According to r2SCAN on r2SCAN+rVV10 geometries, intact adsorbed NH on Ir(111) with a quarter monolayer of O adsorbed at fcc hollows in a (2×2) pattern (coverage 0.98 per nm²) has a work function after adsorption of 5.36 eV.

At the r2SCAN on r2SCAN+rVV10 geometries level, the adsorbed product of the step SiCl4 → SiCl3* + Cl* on uncovered (111) face of aluminum (coverage 0.91 per nm²) (remark: the product may have lower forms) shows a work function after adsorption of 5.07 eV.

According to r2SCAN on r2SCAN+rVV10 geometries, intact adsorbed InCl3 on bare Rh(111) (coverage 1.01 per nm²) (remark: at best metastable, as a reacted form is lower) has a work function after adsorption of 5.24 eV.